{"formula": "a free-standing (112) film of 7 cation layers cut from tetragonal (P42/nmc) HfO2", "case": "indexed on a 3.6 × 3.6 × 5.2 Å cell, bare", "xc": "r²SCAN on r²SCAN+rVV10 geometries", "remark": "not checked against measurements", "surface energy γ (mean of both faces) [J m-2]": 1.69, "absolute value of the vacuum-level discontinuity across the film [eV]": 0.00}
{"formula": "a free-standing (100) film of 6 cation layers cut from polar orthorhombic (Pca21) Hf0.5Zr0.5O2", "case": "polar axis c, Hf and Zr in alternate planes, bare", "xc": "r²SCAN+rVV10", "remark": "not checked against measurements; it may have no barrier to the lower form; only metastable", "surface energy γ (mean of both faces) [J m-2]": 1.87, "E_rel (reference: bulk monoclinic P21/c) [meV per cation]": 535.8, "E − E_min (E_min: lowest energy found for this film) [meV per cation]": 12, "vacuum level of the positively polarized surface relative to the negatively polarized surface [eV]": -0.20}
{"formula": "a free-standing (001) film of 4 cation layers cut from tetragonal (P42/nmc) ZrO2", "case": "indexed on a 3.6 × 3.6 × 5.2 Å cell, with 2 H2O taken up on each face per 26 Å² cell", "xc": "r²SCAN+rVV10", "remark": "this method missed its lab check; it may have no barrier to the lower form; only metastable", "surface energy γ (mean of both faces, relative to the crystal and free H2O at 0 K) [J m-2]": 0.06, "ΔE_ads per H2O vs. the bare slab (exothermic if negative) [eV]": -1.263}